First-principles data

When substitutional Na on the Ge site in monoclinic Ge2N2O (Cm, No. 8) (sublattice concentration 1/12) is calculated with LDA, the total spin magnetic moment of the cell is 3 μ_B and the maximum atom-resolved spin moment is 0.281 μ_B.
We ran r2SCAN+rVV10 on substitutional Hf on the Al site in monoclinic aluminum orthoniobate (C2/m, No. 12) (25% Hf-doped) and found that its total spin magnetic moment of the cell is 1 μ_B.